Computed values

At the PBEsol level, Ni substituting for Fe (4-fold site) in magnetite (Fe3O4) (space group Fd-3m) (1 in 12) shows a lattice constant a of 8.247 Å, a mean distance from the doped site to its 4 nearest neighbours of 1.868 Å and a change in volume per atom of -0.726 %.